DFT results

| formula | space group | method | enthalpy of formation [eV per atom] |
|---|---|---|---|
| CeMnAsO | P4/nmm | r²SCAN | -2.13 |